DFT results

MnAgSn (#216) | r2SCAN | density: 7.25 g/cc | energy above the lowest-energy combination of other phases: 83 meV per atom | energy of cohesion: 3.06 eV/atom | total density of states (TDOS) at E_F: 0.27 per eV per atom
Ca8Mn8TiSi7O32 (#8) | HSE06 | density: 3.48 g/cc | energy above the lowest-energy combination of other phases: 6 meV per atom
Sr3Nb2O7 (#139) | r2SCAN | density: 5.55 g/cc | energy above the lowest-energy combination of other phases: 12 meV per atom | energy of cohesion: 6.25 eV/atom | total density of states (TDOS) at E_F: 0.21 per eV per atom
Zr13Zn2 (P-1) | r2SCAN | density: 6.61 g/cc | energy above the lowest-energy combination of other phases: 47 meV per atom | energy of cohesion: 5.17 eV/atom | total density of states (TDOS) at E_F: 0.84 per eV per atom
ScTi2PN (Cmcm) | r2SCAN | density: 4.56 g/cc | energy of cohesion: 5.79 eV/atom | total density of states (TDOS) at E_F: 0.419 per eV per atom
CaPtO3 (#63) | r2SCAN | density: 8.23 g/cc | energy above the lowest-energy combination of other phases: -16 meV per atom | energy of cohesion: 5.05 eV/atom
gadolinium orthochromite (#62) | r2SCAN+U | density: 7.63 g/cc | energy above the lowest-energy combination of other phases: -76 meV per atom; vs experiment: density 7.662 g/cm³ (perovskite, from unit-cell volume)
anti-CdI2-type dititanium monoxide | r2SCAN+D4 | density: 5.13 g/cc | energy above the lowest-energy combination of other phases: 9 meV per atom | total density of states (TDOS) at E_F: 0.31 per eV per atom; vs experiment: density 5 g/cm³ (hexagonal, X-ray density)